First-principles data

HISS run on W3C2 (Cmcm) finished: lowest optical phonon frequency at Γ (imaginary shown as negative) = -29.83 cm⁻¹
DFT (LDA) run on WS2, sheet finished: lowest optical phonon frequency at Γ (imaginary shown as negative) = 299.8 cm⁻¹
HSE12 run on CuMn2NbO6 (R3) finished: lowest optical phonon frequency at Γ (imaginary shown as negative) = 82.13 cm⁻¹
DFT (PBEsol) run on Ge6SSeTe4 (Cm) finished: lowest optical phonon frequency at Γ (imaginary shown as negative) = 35.00 cm⁻¹
DFT (PBEsol) run on TaNbPd4 (Cmmm) finished: lowest optical phonon frequency at Γ (imaginary shown as negative) = -25.86 cm⁻¹
DFT (PBEsol) run on NbIrCo (P63/mmc) finished: lowest optical phonon frequency at Γ (imaginary shown as negative) = 109.2 cm⁻¹
Stillinger-Weber (force field) run on Cd7ZnS6Se2 (P3m1) finished: lowest optical phonon frequency at Γ (imaginary shown as negative) = 32.36 cm⁻¹
SevenNet-l3i5 (machine-learned potential) run on W3RuN4 (Fmm2) finished: lowest optical phonon frequency at Γ (imaginary shown as negative) = -105.3 cm⁻¹